HSE gives the (001) surface plane of ScPdGa (Pnma) (slab thickness = 3.7 Å) a calculated band gap of 0.0 eV.